Simulation summary

Compound  Symmetry  Functional  Other spins edge below the valence band top [eV]  Other spins edge above the conduction band bottom [eV]
Tl2CrPu3O12  C2/m  r2SCAN+U  0.63  0.39
CsBaCrCl6  P312  r2SCAN+U+rVV10  0.15  1.34